First-principles data

At the r2SCAN meta-GGA level, TiCoCuSn(210) surface in F-43m (remark: may be polar) shows a surface energy of 1.7 J/m².

At the B3LYP-D3(BJ) saddle energies with OrbMol vibrations in Eyring rates level, HF + CC(F)(F)C(=O)O (T = 145 °C, P = 3000 Pa) (remark: the pressure is the additive's, beside 1,000 Pa of HF) shows a helper's share of the nitride's rate of 0.98, a log10 of the nitride's etch rate in nm/min of -1.21 and a log10 of the selectivity for nitride of 7.10.

According to r²SCAN+rVV10, LaAgC in C2/m (without spin polarization) has a formation energy of -0.3 eV per atom.

At the r²SCAN+rVV10 level, LaPtH(130) surface in Cmcm shows a surface energy of 1.1 J/m².

At the r²SCAN+rVV10 level, Ba<sub>4</sub>O<sub>3</sub>I<sub>2</sub> in C222 shows a volume of 30 Å³ per atom.

At the VASP (PBEsol with hybrid band edges) level, GaAs grown at 875 °C (anion share 0.5) with Zn at a doping level of 10^19 cm⁻³ shows a log10 of the holes per cm³ of 19.00, a log10 of the compensating charge per cm³ of 15.55, a log10 of the solubility per cm³ of 20.06 and a supersaturation of -0.484 eV.

According to G₀W₀@r²SCAN, CdSb<sub>2</sub>O<sub>4</sub> in C2/m has a theoretical band gap by G0W0 of 4.04 eV.

At the r2SCAN meta-GGA level, Zr2CoNi5 in Amm2 shows a volume of 13 Å³ per atom.